1. Hf3Ni4Bi4 (space group I-42m), antimony on the bismuth site, Wyckoff position 4e (0, 0, 0.27), at the chemical potential limit most favorable to the defect: r²SCAN with HSE06 band edges defect formation energy at mid-gap -0.06 eV
2. CaV2O2F8 (space group C2/m): r²SCAN+rVV10 bulk interlayer spacing 6.67 Å, min. interlayer contact length 2.70 Å
3. monoclinic ZrO2, carbon on the oxygen site complexed with carbon on the oxygen site: hybrid DFT (HSE06) (remark: C_O–C_O(+6) may not be converged; a level of C_O–C_O may be missing) association energy (isolated defects minus complex) for C_O••• + C_O••• ⇌ (C_O-C_O)•••••• 2.26 eV
4. MgZnO2 (space group R-3m), (10-17) surface plane, top layer a half-occupied layer of Zn, then O, from the bulk band edges: hybrid DFT (HSE06) ionization energy 6.00 eV
5. In(SeO3)(OH) (space group P-1), zinc on the indium site, on the 2i (0.31, 0.69, 0.49) site: r²SCAN with HSE06 band edges (remark: further charges may be stable) (−/0) thermodynamic transition level above the valence band edge 1.63 eV, (−/0) thermodynamic transition level below the conduction band edge 3.54 eV
6. Te2Se (space group R3m), (11-20) surface, ending in half a plane of Te2Se over Te2Se, from the bulk band edges: r²SCAN+rVV10 ionization energy 5.32 eV
7. polar orthorhombic HfO2, Br_i diffusion, 1+ charge state: hybrid DFT (HSE06) (remark: this method missed its lab check) migration energy along the [1 0 0] direction 1.30 eV
8. fresnoite-type K2V3O8, (100) surface plane, top layer O, then K: r²SCAN+U surface energy per unit area 0.64 J/m²